Compound & System & Functional & Remark & Result \\
\hline
fluorinated m-HfO$_2$($\bar{1}$11) slab with 18.3 F atoms per nm² of surface & N atom (bonded to 2 C and Sn; one of 2 alike) of intact adsorbed Sn(NMe2)4, coverage 0.76 per nm² & PBEsol ΔSCF on r2SCAN+rVV10 geometries & not checked against measurements; the surface is metastable, as it has a lower form; a bond of the surface opens & N 1s binding energy shift with respect to N bound to 2 C and one Sn in gas-phase TDMASn 2.17 eV \\
(101)-oriented α-cristobalite SiO$_2$ with a single-silanol surface concentration of 4.9 × 10¹⁴ cm⁻² & N atom (in a molecule with no bond to the surface; bonded to 2 C and Si; one of 2 alike) of intact adsorbed SiH(NMe2)3, coverage 0.61 per nm² & HSE06 ΔSCF on r2SCAN+rVV10 geometries & not checked against measurements & N 1s core-level shift (CLS) referenced to N with 2 C and one Si as bonded neighbors in the free tris(dimethylamino)silane (3DMAS) molecule -0.02 eV \\